* aqueous reaction H2O + H14OSi9 (SMILES O[Si]12[SiH2][SiH]3[SiH2][SiH]([SiH2][SiH]1[SiH2]3)[SiH2]2) → H16O2Si9 (SMILES O[Si]1(O)[SiH2][SiH]2[SiH2][SiH]([SiH3])[SiH2][SiH]1[SiH2]2), 1 M undissociated species in pure water, implicit solvent only: DLPNO-CCSD(T)/CBS//B3LYP-D4 plus ωB97M-V/SMD solvation (remark: checked against only a few measurements) free-energy change ΔG from reactants to products at 25 °C -65.6 kJ mol⁻¹
* reaction of CH3C(O)OOH with SiH(GeH3)2(SiH3) in water to give CH3COOH and Si(OH)(GeH3)2(SiH3), 1 M undissociated species in pure water, implicit solvent only: ωB97M-V/C-PCM//B3LYP-D4 (remark: checked against only a few measurements) free-energy change ΔG from reactants to products at 25 °C -394.2 kJ mol⁻¹
* H2O2(aq) + In(OH)2(OInF(OH)(H2O))(H2O)(aq) → InF(OH)(OOH)(H2O)(aq) + In(OH)3(H2O)(aq), 1 M undissociated species in pure water, implicit solvent only: r²SCAN-D4/SMD//B3LYP-D4 (remark: checked against only a few measurements) free-energy change ΔG from reactants to products at 25 °C 50.7 kJ mol⁻¹
* aqueous reaction H3PO4 + Zn(OH)(OGa(OH)2(H2O))(H2O)2 → Zn(OH)(OP(O)(OH)2)(H2O)2 + Ga(OH)3(H2O), 1 M undissociated species in pure water, implicit solvent only: ωB97M-V/C-PCM//B3LYP-D4 (remark: checked against only a few measurements) free-energy change ΔG from reactants to products at 25 °C 27.5 kJ mol⁻¹
* the aqueous reaction HF + Si(OH)3(OSiF2(OH)) → SiF2(OH)2 + SiF(OH)3, undissociated molecules at 1 mol/L in pure water, no explicit solvent: PBE0-D3(BJ)/SMD//B3LYP-D4 (remark: checked against only a few measurements; the continuum hydrates HF too weakly) free-energy change ΔG from reactants to products at 25 °C -35.0 kJ mol⁻¹
* the aqueous reaction H3PO4 + Si(OH)3(OSiH3) → Si(OH)3(OP(O)(OH)2) + SiH3(OH), undissociated molecules at 1 mol/L in pure water, no explicit solvent: LC-ωPBE-D3(BJ)/SMD//B3LYP-D4 (remark: checked against only a few measurements) free-energy change ΔG from reactants to products at 25 °C 12.2 kJ mol⁻¹
* reaction of CH3C(O)OOH with SiH2(CH3)(SiH2OH) in water to give CH3COOH and SiH2(CH3)(OSiH2OH), 1 M undissociated species in pure water, implicit solvent only: ωB97M-V/SMD//B3LYP-D4 (remark: checked against only a few measurements) free-energy change ΔG from reactants to products at 25 °C -553.6 kJ mol⁻¹, electronic reaction energy ΔE -561.1 kJ mol⁻¹
* reaction in water with H2O and Sn(OH)3(OSnF(OH)2) as reactants and SnF(OH)3 and Sn(OH)4 as products, 1 M undissociated species in pure water, implicit solvent only: ωB97M-V/SMD//B3LYP-D4 (remark: checked against only a few measurements) free-energy change ΔG from reactants to products at 25 °C -7.9 kJ mol⁻¹, electronic reaction energy ΔE 19.7 kJ mol⁻¹